At the r2SCAN+rVV10 level, I41/amd TiO2 (112) covered by Pm-3n Nb3Sn (100) (remark: this method failed a lab check: work of separation) shows a work of separation W_sep of 2.53 J/m^2.

According to r2SCAN+rVV10, the Hf (0001)–SrHfO3 (001) interface (remark: this method failed a lab check: a work of adhesion's change between two substrates) has a work of separation W_sep of 2.16 J/m^2, a work of adhesion Wad (at most 2γ_metal) of 2.16 J/m^2 and a contact angle θ of 90.0 degrees.

At the r2SCAN+rVV10 level, P6222 NbGe2(10-10) on Fm-3m CaS(100) (remark: this method failed a lab check: work of separation) shows a work of separation W_sep of 0.980 J/m^2.

At the r2SCAN+rVV10 level, Fm-3m Al (111) covered by Fm-3m Ag (111) shows a work of separation W_sep of 2.32 J/m^2, a shortest film–substrate distance of 2.76 Å and a contact potential difference Φ(Ag) − Φ(Al) of 0.499 eV.

According to r2SCAN+rVV10, Ama2 Sr2SnS4 (100) covered by F-43m CdS (110), fit 2 has a work of separation W_sep of 0.777 J/m^2, a shortest film–substrate distance of 2.60 Å and an interface dipole barrier of 1.39 eV.

According to r2SCAN+rVV10, P63mc InN (11-20) covered by R32 Ni3S2 (01-12) (remark: this method failed a lab check: work of separation) has a work of separation W_sep of 1.53 J/m^2.

At the r2SCAN+rVV10 level, Pm-3n W (110) covered by P63/mmc Cr2AlC (0001) shows a work of separation W_sep of 5.49 J/m^2, a shortest film–substrate distance of 2.49 Å and a contact potential difference Φ(Cr2AlC) − Φ(W) of -0.152 eV.

At the r2SCAN+rVV10 level, Pnma SrRuO3 (100) covered by Im-3m Mo (110) shows a work of separation W_sep of 3.51 J/m^2, a shortest film–substrate distance of 1.97 Å and a contact potential difference Φ(Mo) − Φ(SrRuO3) of -0.339 eV.